{"formula": "Bi2CdCoO6", "sg": "P1", "xc": "r2SCAN+U shifted to the HSE06 gap", "refractive index at 589 nm for light polarized at 25° to a": 3.22, "principal index of refraction at λ = 589 nm with vibration direction 10° from c": 3.54, "real part of the refractive index at 589 nm with the electric field 33° off the b axis": 3.76}
{"formula": "L21 Co₂NbSn", "xc": "r2SCAN", "interband imaginary permittivity ε″ at 3 eV": 23, "interband imaginary permittivity ε″ at 5 eV": 11}
{"formula": "HfZrSb", "sg": "P4/nmm", "xc": "r2SCAN", "optical absorption per unit volume of a small spherical particle in water between 400 and 700 nm [μm²/μm³]": 15, "optical absorption per unit volume of a small spherical particle in water between 700 and 1350 nm [μm²/μm³]": 6.4}
{"formula": "ScMgPt2Ga2", "sg": "P-3m1", "xc": "r2SCAN", "remark": "metallic, and in good metals electrons carry most of the heat", "ratio of bulk modulus to shear modulus": 2.76, "longitudinal sound velocity [km/s]": 4.28, "transverse speed of sound [km/s]": 2.11, "average speed of sound [km/s]": 2.37, "θD [K]": 276, "κ_min [W m⁻¹ K⁻¹]": 0.72}